Calculated properties

We ran DFT (LDA) on Na4BrCl3 (Pm-3m) and found that its energy relative to the composition-weighted average of NaBr and NaCl in their Fm-3m forms is 10.22 meV/atom.

When the manganese telluride MnTe (Cmc21) (ε_biax = +2.4% in the (100) plane) is calculated with DFT-r2SCAN, the total magnetic moment per atom is 0.0 μ_B/atom.

When the copper yttrium chloride CuYCl4 (I-4) is calculated with DFT-HSE06, the calculated VBM–CBM gap is 4.5 eV.

When intermetallic Ca2Rh3Ni (R-3m) is calculated with optB88-vdW (remark: doubtful: it includes the strain energy of another functional's geometry), the ΔEf is -0.5 eV/atom.

We ran DFT-HSE06 on HfCu3S4 (P-43m) and found that its ΔEf is -0.7 eV/atom.

We ran DFT-PBEsol on YScO4 (Cm) (at 9 GPa) and found that its calculated VBM–CBM gap is 3.6 eV.

We ran DFT-r2SCAN on intermetallic YNiAl (P-62m) and found that its electronic density of states near the Fermi level (within about 0.2 eV) is 0.762 states/eV per atom.

We ran SCAN+rVV10 on the strontium silver lead chloride SrAg2PbCl6 (R-3) and found that its effective mass of electrons is 0.75 m_0.

When Mg3AlGaSe6 (R3m) (-1.5% uniaxial strain along [1-100]) is calculated with rVV10, the energy relative to the unstrained structure is 0.780 meV/atom and the uniaxial stress (tension positive) is -0.654 GPa.

We ran DFT-PBEsol on the calcium iridium platinum oxide CaIrPtO6 (P312) (remark: without LO-TO splitting) and found that its maximum zone-center phonon frequency (no LO-TO splitting) is 667 cm-1.

We ran DFT-r2SCAN on Ag3SO4F (P-43m) (remark: without LO-TO splitting) and found that its maximum zone-center phonon frequency (no LO-TO splitting) is 1053 cm-1.

When the francium platinum fluoride FrPtF6 (R-3m) is calculated with HSE03 (remark: doubtful: the cell isn't fully relaxed; without LO-TO splitting), the maximum zone-center phonon frequency (no LO-TO splitting) is 653 cm-1.